Simulation summary

GGA-PBE predicts that ZrSiC₂ (Pmc2₁) has a volume of 13.0 Å³/atom.
PET-OMat-S (machine-learned potential) gives a substitutional carbon impurity at the phosphorus site (CP) in GaAl₃P₂Sb₂ (P4̄m2) (on 1 of 8 sublattice sites) a substitution energy of 2.06 eV.
rev-vdW-DF2 gives a two-dimensional (2D) nanosheet of ZnSiTe₃ (R3m) (3 monolayers) a calculated band gap of 0.00 eV.
PBE+D3(BJ) predicts that a two-dimensional (2D) nanosheet of Al₂TeSe (R3m) (3 monolayers) has a cleavage energy of 0.30 J/m2.
PBE+D3 gives delafossite CuInO₂ (101̄0) (R3̄m) (3.8 Å thin film) a calculated band gap of 0.00 eV.
GGA-PBE gives PdPb₂Sn₂ (100) (P2/c) (12.0 Å thin film) a work function of 3.86 eV.
PBEsol+D3(BJ) predicts that a two-dimensional (2D) nanosheet of Sb₂Te₃ (R3̄m) (2 monolayers) has a cleavage energy of 0.80 J/m2.
MACE-MPA-0 (machine-learned potential) gives Ga₅As₄Sb (112̄0) (R3m) (8.1 Å thin film) a surface energy of 0.49 J/m2.
GGA-PBEsol predicts that Te substituting for P (site 1 of 2) in In3P2Sb (P3m1) (1 in 8) has a calculated gap between filled and empty levels of 0.000 eV.
PBEsol+D3 predicts that Al₃BP₄ (P4̄3m) has a volume of 18.0 Å³/atom.
r²SCAN gives the (11-20) surface of InGaAlAs3 (P3m1) (4.1 Å film) a surface energy of 0.54 J/m2.
RPBE gives a substitutional boron impurity at the carbon site (BC) in SiCO₄ (C222₁) (on 1 of 4 sublattice sites) a calculated widest gap near the Fermi level of 6.623 eV and a calculated gap between filled and empty levels of 0.000 eV.
LDA predicts that Ti3C2F (P-4m2) (remark: doubtful: it includes the strain energy of another functional's geometry) has a formation energy of -1.03 eV/atom.
GGA-PBEsol predicts that orthorhombic PtGe has a density of states within about 0.2 eV of the Fermi level of 0.258 states/eV per atom.
GGA-PBE predicts that NaTiNBr (R3m) (remark: doubtful: it includes the strain energy of another functional's geometry) has a formation energy of -0.98 eV/atom.
r2SCAN+SOC predicts that the (11-20) surface of BaSi2 (P6/mmm) (12.3 Å film) has a density of states within about 0.2 eV of the Fermi level of 0.319 states/eV per atom.
GGA-PBEsol predicts that the neutral zinc vacancy (VZn) in Mg₅ZnO₆ (Amm2) (48-atom supercell, referenced to the pure elements) has a formation energy of 4.86 eV.
PET-MAD-S 1.6 (machine-learned potential) gives a neutral Pt interstitial in Pt2Si (I4/mmm) (24-atom cell, Pt-rich) (remark: doubtful) a formation energy of 3.17 eV.
PBE0@PBE predicts that Mg₇SiN₆ (Ibam) has a calculated band gap of 3.29 eV.
WC predicts that the neutral hafnium vacancy (VHf) (site 1 of 2) in Hf₃ZrO₈ (Amm2) (supercell of 24 atoms) has a net spin moment of the cell of 4 μB and a largest spin moment on one atom of 0.657 μB.
PBE+D3 predicts that the (11-20) surface of Al2AsBi (P3m1) (6.4 Å film) (remark: doubtful: it includes the strain energy of another functional's geometry) has a surface energy of 0.55 J/m2.
rSCAN predicts that a substitutional palladium impurity at the nickel site (PdNi) in marcasite-type NiAs₂ (on 1 of 8 sublattice sites) (remark: doubtful: it includes the strain energy of another functional's geometry) has a substitution energy of -0.02 eV.
PBE+D3 gives the (100) surface of PbSnOF2 (Pmmn) (8.0 Å film) (remark: doubtful: it includes the strain energy of another functional's geometry) a surface energy of 0.40 J/m2.
RPBE predicts that Mg₂HgZn₂Te₅ (112̄0) (R3m) (9.1 Å thin film) has an electron affinity of 3.51 eV.